Within DFT-r2SCAN, CuIr₅Zr₆ (Immm) is found to have an average atomic basin volume of zirconium from Bader analysis of 13.0 Å3, an average atomic basin volume of iridium from Bader analysis of 23.6 Å3 and an average atomic basin volume of copper from Bader analysis of 16.4 Å3.